First-principles data

Formula	Symmetry	System	Functional	Remark	Result
F on O's site in amorphous Ga-Zn oxide (Ga:Zn = 5:1)	-	at an O site originally bonded to Ga at 1.81 Å, Ga at 1.84 Å, Zn at 2.08 Å	HSE06	a learned potential made the glass; not checked against measurements; one site in one model	(+/-) level's depth below the conduction band minimum -0.09 eV
antipolar Pbca phase of HfO2 with Al substituted on 6.25% of the cation sites and 1.56% of the O sites vacant for charge compensation	-	coherent with the (111) plane of the polar phase at +3% biaxial strain, in its own most stable orientation, one SQS supercell (Hf30Al2O63)	HSE06 on r2SCAN+rVV10 geometries	not checked against measurements	calculated band gap (counting any defect levels) 5.61 eV
diamond-cubic germanium	-	In_Ge defect, at the measured lattice, charge -1, atom: Ge with 3 Ge at 2.43 Å and 1 In at 2.55 Å, 2.6 Å from the defect	HSE06 ΔSCF on r2SCAN geometries	such values missed their lab check; one k-point can split like atoms by about 0.3 eV	Ge 2p core-electron binding energy shift (ΔCEBE) relative to the pristine lattice -0.62 eV
fluorite CoSi2(110) with 8.3 O atoms per nm², deposited at random and annealed	-	averaged over 2 configurations, surface cell area 120 Å²	r²SCAN	not checked against measurements; the bare face reconstructs in this cell	k∥-conserving fraction of electron reflection 0.38; interband reflection probability of electrons 0.49
monoclinic ZrO2(-111), hydroxylated (4.5 bridging OH per nm²)	-	reaction [C6H6N]* + MoCl5 → Cl* + [C6H6N]MoCl4 at a full inhibitor layer of aniline (bound by aniline + OH* → C6H6N* + H2O; 2.3 per nm²), less one molecule per cell,, A = 1.33 nm² per cell	r2SCAN+rVV10	not checked against measurements; other bonds change too	ΔE_rxn (separated reactants → separated products) -0.48 eV
aqueous reaction Ti(OH)3-NH2 + F⁻ (Ti–N cleavage, cluster model of an oxidized Ti nitride surface)	-	explicit solvation by 3 further H2O, 1 mol dm⁻³ etchant, mechanism in which the metal first coordinates the new ligand	DLPNO-CCSD(T)/CBS//B3LYP-D4 plus ωB97M-V/SMD solvation	this method missed its lab check; the metal has fewer neighbors than in many solids, so may react far more easily than its film; the metal may hold too few waters; ωB97M-V's barriers on metals are below measured ones	Δ‡G at 25 °C (greatest increase from the reactants or any preceding local minimum) 33.2 kJ/mol; common logarithm of the transition-state theory (TST) rate per bond per second in 1 molar etchant at 25 °C 7.0
cubic boron arsenide	F-43m, no. 216	Al_B defect, electrically neutral, 1x10^20 defects/cc	HSE06 (partly with r2SCAN force constants) + T-matrix and Boltzmann transport	the same calculation in r2SCAN missed its lab check	defect contribution to the mean phonon scattering rate at 1.5 THz 0.17 ns⁻¹; defect contribution to the mean phonon scattering rate at 2 THz 0.58 ns⁻¹; defect contribution to the mean phonon scattering rate at 3 THz 5.0 ns⁻¹; defect contribution to the mean phonon scattering rate at 4 THz 90 ns⁻¹; defect contribution to the mean phonon scattering rate at 6 THz 64 ns⁻¹; defect contribution to the mean phonon scattering rate at 8 THz 29 ns⁻¹
wurtzite AlN	P63mc	As on N's site, charge +2, spin 1, about Cs symmetry, nucleus: Al with 3 N at 1.84 to 1.86 Å and 1 As at 2.31 Å, 2.31 Å from the atom with the most spin	r2SCAN on HSE06 geometries	the isotropic part lacks core polarization	isotropic ²⁷Al HFCC -10.5 MHz; ²⁷Al anisotropic hyperfine constant b (A∥ = a + 2b) 1.11 MHz